Simulation summary

DFT-r2SCAN gives the (112) surface of BaPdPtIn2 [P4/nmm] a surface energy of 0.75 J/m².

DFT-r2SCAN gives La3Ni8P8 [P4/mmm] a density of 6.18 g/cm³, an energy above competing phases of 53 meV/atom, a cohesive energy of 4.91 eV/atom and a states at Fermi level of 0.63 per eV per atom.

HISS predicts that Mg7Zn5O12 [No. 123] has a theoretical band gap by HISS of 4.79 eV and a theoretical excess of the least direct gap over the band gap by HISS of 1.26 eV.

DFT-r2SCAN predicts that rock-salt ErAs has a bulk modulus of 86 GPa.